When Ti7C2N5 (R-3m, rhombohedral) is calculated with HSE06, the enthalpy of formation is -1.63 eV atom⁻¹.
When the Ti-Nb-Mo-Co compound TiNb2Mo2Co (I4/mmm, tetragonal) is calculated with SevenNet-0 (machine-learned potential), the enthalpy of formation is -0.24 eV atom⁻¹.
We ran r2SCAN on CuV2O6 (P-1) (remark: doubtful: it includes the strain energy of another functional's geometry) and found that its enthalpy of formation is -2.08 eV atom⁻¹.
When PdRuGeSi (Pmn21, orthorhombic) is calculated with LAK (remark: doubtful: it includes the strain energy of another functional's geometry), the enthalpy of formation is -0.39 eV atom⁻¹.
When RhMn3Se8 (rhodium manganese selenide) (P-3m1, trigonal) is calculated with r2SCAN (remark: doubtful: it includes the strain energy of another functional's geometry), the enthalpy of formation is -0.62 eV atom⁻¹.
When Sc2TaNbPd12 (I4/mmm) is calculated with SCAN (remark: doubtful: it includes the strain energy of another functional's geometry), the enthalpy of formation is -0.71 eV atom⁻¹.
When W4SeS2Te5 (Cm, monoclinic) is calculated with optPBE-vdW (remark: doubtful: it includes the strain energy of another functional's geometry), the enthalpy of formation is -0.28 eV atom⁻¹.
We ran mBEEF on Ga4NPAs2 (I-42m) and found that its enthalpy of formation is -0.33 eV atom⁻¹.
We ran r2SCAN on ScYCS (P63mc, hexagonal) and found that its enthalpy of formation is -1.55 eV atom⁻¹.
When Al3InP2Sb2 (Cm, monoclinic) is calculated with rSCAN (remark: doubtful: it includes the strain energy of another functional's geometry), the enthalpy of formation is -0.39 eV atom⁻¹.
We ran r2SCAN+rVV10 on WMo2S3Te3 (Cm) and found that its enthalpy of formation is -0.58 eV atom⁻¹.
We ran PBEsol on Bi2Sc5Sb2Te (C2/m, monoclinic) and found that its enthalpy of formation is -0.95 eV atom⁻¹.